When Y2LuAlO (space group P4/mmm) is calculated with r2SCAN meta-GGA, the electronic density of states near the Fermi level (within about 0.2 eV) is 0.602 states/eV per atom. When Hf4Al2CF (space group P-3m1) is calculated with MS-PBEl, the electronic density of states near the Fermi level (within about 0.2 eV) is 0.477 states/eV per atom. When RhKF6 (space group R-3, No. 148) is calculated with PBEsol+SOC, the electronic density of states near the Fermi level (within about 0.2 eV) is 0.825 states/eV per atom, the maximum local spin moment is 1.155 μB and the maximum absolute local orbital moment is 0.306 μB. When AuPdHf2 (space group Fm-3m, No. 225) is calculated with WC, the electronic density of states near the Fermi level (within about 0.2 eV) is 1.008 states/eV per atom and the average electron speed at the Fermi level is 4.372 10⁵ m/s. When MoSi2C3 (space group Imm2, No. 44) is calculated with r2SCAN meta-GGA, the electronic density of states near the Fermi level (within about 0.2 eV) is 0.350 states/eV per atom. We ran SCAN on CoIr7 (space group Fm-3m) and found that its electronic density of states near the Fermi level (within about 0.2 eV) is 0.781 states/eV per atom, its spin polarisation near the Fermi level is -1.96 % and its maximum local spin moment is 2.292 μB. When NbHf3C2N2 (space group P-6m2, No. 187) (at the lattice parameters of Hf3ZrC2N2) is calculated with vdW-DF-cx, the electronic density of states near the Fermi level (within about 0.2 eV) is 0.248 states/eV per atom. We ran DFT (PBEsol) on In4Te3 (space group R-3m, No. 166) and found that its electronic density of states near the Fermi level (within about 0.2 eV) is 0.480 states/eV per atom. We ran DFT-LDA on 2Ha-TaSe2 (under +1.12% shear between [1-100] and [0001]) and found that its electronic density of states near the Fermi level (within about 0.2 eV) is 0.837 states/eV per atom, its E_strained − E_unstrained is 0.065 meV atom⁻¹ and its τ_shear is 0.088 GPa. When Al3CuNiRu (space group P4mm, No. 99) is calculated with optB88-vdW, the electronic density of states near the Fermi level (within about 0.2 eV) is 0.384 states/eV per atom. We ran r2SCAN meta-GGA on W2N (space group Pnnm, No. 58) and found that its electronic density of states near the Fermi level (within about 0.2 eV) is 0.533 states/eV per atom, its polarization-averaged intraband plasma energy is 5.682 eV and its mean ρ_0 × λ over crystal directions is 8.717 10⁻¹⁶ Ω m². When GaInLa (space group P3m1, No. 156) is calculated with AM05, the electronic density of states near the Fermi level (within about 0.2 eV) is 0.539 states/eV per atom and the average electron speed at the Fermi level is 4.524 10⁵ m/s. We ran HISS on Pt3V (space group Pm-3m, No. 221) (uniaxial strain ε = -1.5% along [001]) and found that its electronic density of states near the Fermi level (within about 0.2 eV) is 0.341 states/eV per atom, its spin polarisation near the Fermi level is 50.68 %, its maximum local spin moment is 1.991 μB, its E_strained − E_unstrained is 3.069 meV atom⁻¹ and its uniaxial stress (tension positive) is -4.015 GPa. Experimentally, unstrained Pt3V (phase not stated) has an ordered moment of 1 μB (for V, 1.7 K, atomically ordered). When SnIrSe4 (space group C2/m, No. 12) (+1.6% equibiaxial strain in (100)) is calculated with r2SCAN meta-GGA, the electronic density of states near the Fermi level (within about 0.2 eV) is 0.625 states/eV per atom. We ran r2SCAN meta-GGA on orthorhombic B19 NiTi and found that its electronic density of states near the Fermi level (within about 0.2 eV) is 0.902 states/eV per atom and its average electron speed at the Fermi level is 2.891 10⁵ m/s. When WHf2Sb (space group P4/mmm, No. 123) is calculated with DFT (PBEsol), the electronic density of states near the Fermi level (within about 0.2 eV) is 0.707 states/eV per atom, the average electron speed at the Fermi level is 4.238 10⁵ m/s, the Hill-averaged shear modulus G_H is 64.69 GPa, the VRH-averaged elastic modulus E is 170.2 GPa, the C11 is 223.7 GPa and the C12 is 141.3 GPa. We ran AM05+SOC on ZnVF6 (space group R-3m) and found that its electronic density of states near the Fermi level (within about 0.2 eV) is 0.691 states/eV per atom, its maximum local spin moment is 0.904 μB and its maximum absolute local orbital moment is 0.049 μB. We ran r2SCAN+rVV10 on Ni5Cr (space group P4/mmm, No. 123) and found that its electronic density of states near the Fermi level (within about 0.2 eV) is 1.139 states/eV per atom, its spin polarisation near the Fermi level is -37.26 % and its maximum local spin moment is 0.828 μB. When Cu2AgSbTe4 (space group I-42m, No. 121) (4 GPa) is calculated with DFT (PBEsol), the electronic density of states near the Fermi level (within about 0.2 eV) is 0.215 states/eV per atom. We ran r2SCAN meta-GGA on MgScRu (space group P-62m) (remark: doubtful) and found that its electronic density of states near the Fermi level (within about 0.2 eV) is 0.486 states/eV per atom. We ran HSE06 hybrid DFT on Sn4Si3C (space group P3m1, No. 156) and found that its electronic density of states near the Fermi level (within about 0.2 eV) is 0.070 states/eV per atom. We ran HSEsol on Nb3Ta2 (space group Fmmm, No. 69) and found that its electronic density of states near the Fermi level (within about 0.2 eV) is 1.151 states/eV per atom. When In4AuNi (space group P4/mmm, No. 123) is calculated with DFT (PBEsol), the electronic density of states near the Fermi level (within about 0.2 eV) is 0.364 states/eV per atom. We ran r2SCAN meta-GGA on MnCoNiAl (space group F-43m) and found that its electronic density of states near the Fermi level (within about 0.2 eV) is 0.203 states/eV per atom, its average electron speed at the Fermi level is 8.013 10⁵ m/s, its spin polarisation near the Fermi level is 96.17 % and its maximum local spin moment is 3.423 μB.